bilayer Pd2SbTe2 by r2SCAN+rVV10 (remark: this method failed a lab check: work of separation) -> interfacial work of separation 0.594 J m⁻²
P43212 Y2Ge2O7(100) on I41/amd HfSiO4(100) by r2SCAN+rVV10 -> separation work 1.40 J m⁻², closest atomic contact across the interface 2.00 Å, interface dipole -0.302 eV
silicon(110) deposited on silver aluminum telluride (101) by r2SCAN+rVV10 -> separation work 1.30 J m⁻², closest atomic contact across the interface 2.44 Å, interface dipole 0.0163 eV
strontium titanate (100) deposited on zinc tin phosphide (100), lattice match 2 by r2SCAN+rVV10 -> separation work 0.402 J m⁻², closest atomic contact across the interface 1.66 Å, interface dipole -2.86 eV